Simulation summary

## La2ScAlO6 in R-3
GGA-PBEsol results
static dielectric constant: 33.7